{"formula": "MnNiRhIn", "sg": "F-43m", "xc": "r²SCAN", "D_calc [g/cm^3]": 9.40, "energy relative to competing phases [meV atom⁻¹]": 41, "cohesive energy per atom [eV atom⁻¹]": 4.28, "density of states at the Fermi energy [per eV per atom]": 0.26}
{"formula": "GaAlAsP", "sg": "Cc", "xc": "r²SCAN", "bulk elastic modulus [GPa]": 81}